First-principles data

BEEF-vdW predicts that LaCuSb (space group P6<sub>3</sub>/mmc, hexagonal) has a formation energy of -0.80 eV atom⁻¹.